First-principles data

We ran PET-MAD on a (0001)-oriented surface of Hf5N6 in P-3m1 and found that its non-dissociative H2O adsorption energy for structures optimised and evaluated with a machine-learning interatomic potential is -0.49 eV.

When a (101)-oriented surface of anatase-type zirconia is calculated with PET-MAD, the non-dissociative H2O adsorption energy for structures optimised and evaluated with a machine-learning interatomic potential is -0.85 eV.

We ran PET-MAD on a (110)-oriented surface of Au3Cu4CaO12 in Im-3 and found that its non-dissociative H2O adsorption energy for structures optimised and evaluated with a machine-learning interatomic potential is -1.02 eV.

When the (010) surface of Ba2MnO3 in C2/c is calculated with PET-MAD, the non-dissociative H2O adsorption energy for structures optimised and evaluated with a machine-learning interatomic potential is -0.86 eV.